Within r2SCAN+rVV10, monoclinic InSe (space group C2/m) is found to have an atomic volume of 26.6 Å^3/atom.